| compound | space group | case | functional | average DOS within approximately ±0.4 eV of the Fermi level [states/eV per atom] | maximum phonon frequency at Γ (simulation cell) [cm-1] |
|---|---|---|---|---|---|
| InCuTe2 | P-42_1m | same cell size and shape as ScCuTe2 | PBEsol | 0.428 | 195.3 |